| compound | space group | functional | remark | result |
|---|---|---|---|---|
| HfGaGe | Cmcm | r2SCAN meta-GGA | - | bulk elastic modulus 118 GPa |
| In2As2Te5 | P-3m1 | vdW-DF-cx | - | calculated density 6.61 g/cm³; E<sub>hull</sub> (compound itself excluded from the hull) 42 meV/atom; density of states at the Fermi energy 0.41 per eV per atom |
| Hf<sub>2</sub>Co(211) surface | I4/mcm | r2SCAN meta-GGA | - | γ<sub>surf</sub> 2.1 J m-2 |
| Ag<sub>2</sub>HgTeBr<sub>2</sub>(010) surface | Cmc2<sub>1</sub> | r2SCAN meta-GGA | perhaps lowered by a distortion | γ<sub>surf</sub> 0.1 J m-2 |
| Li5NbO5 | C2/m | HSE06 hybrid DFT | - | calculated smallest direct gap 4.77 eV; calculated electronic band gap E<sub>g</sub> with SOC included 4.63 eV |
| Li2CuAl | F-43m | r2SCAN meta-GGA | - | bulk elastic modulus 58 GPa |
| Hf<sub>2</sub>Ni<sub>2</sub>Si<sub>3</sub> | Cmcm | r2SCAN meta-GGA | - | calculated density 9.26 g/cm³; E<sub>hull</sub> (compound itself excluded from the hull) 52 meV/atom; cohesive energy 5.91 eV per atom; density of states at the Fermi energy 0.36 per eV per atom |
| ThFe<sub>4</sub>Co(21-31) surface | P-6m2 | r2SCAN meta-GGA | - | γ<sub>surf</sub> 2.1 J m-2 |
| K<sub>2</sub>NaCl<sub>3</sub> | P-3m1 | r2SCAN+rVV10 | - | calculated density 2.11 g/cm³; E<sub>hull</sub> (compound itself excluded from the hull) 16 meV/atom; cohesive energy 3.38 eV per atom |
| HfTa<sub>3</sub>Si<sub>2</sub> | Fmm2 | r2SCAN meta-GGA | - | ΔE<sub>f</sub> -0.6 eV per atom |
| Sr<sub>3</sub>SbBO<sub>3</sub> | P6<sub>3</sub>/mmc | diffusion Monte Carlo on cohesion (with LDA's fixed nodes, against r2SCAN) | - | DMC correction to the cohesive energy -0.10 eV per atom |
| ZrMo<sub>3</sub>B<sub>2</sub>C<sub>2</sub> | Amm2 | r2SCAN meta-GGA | - | DOS(E<sub>F</sub>)/(mean DOS on the fuller side) 0.665; average density of states on the fuller side 0.48 per eV per atom |
| BeWO4 | P2/c | GW (G0W0@HSE06) | - | calculated E<sub>gap</sub> 5.7 eV |
| Rb<sub>2</sub>LiMnH<sub>6</sub> | P-3m1 | r2SCAN meta-GGA | - | bulk elastic modulus 18 GPa |
| Mn6AlGe | P4/mmm | r2SCAN meta-GGA | - | ΔE<sub>f</sub> -0.2 eV per atom |
| Ti<sub>3</sub>C<sub>2</sub>H | P-3m1 | r2SCAN meta-GGA | - | V/N 10 Å3/atom |